Simulation summary

When the recoil ejection of HfCl from the surface of reconstructed bare monoclinic HfO$_{2}$(001) with 2.8 nm⁻² of O sites then each taken by 2 Cl (17.78 eV recoil along the outward surface normal applied to HfCl as a unit, bridging ligands included, 4 Hf-O, 1 Hf-Cl and 1 Cl-Hf surface bonds, Hf 3.39 Å beneath the topmost atom, 1.06 nm² supercell, T = 0 K, single MD trajectory) is calculated with r²SCAN molecular dynamics (remark: may be off, as the trajectory didn't conserve energy well), the potential energy gain after 141.91 fs is 10.88 eV, the potential energy gain after 174.72 fs is 11.55 eV, the potential energy gain after 204.72 fs is 11.48 eV, the potential energy gain after 237.72 fs is 11.51 eV, the potential energy gain after 267.72 fs is 11.45 eV and the potential energy gain after 305.36 fs is 11.04 eV.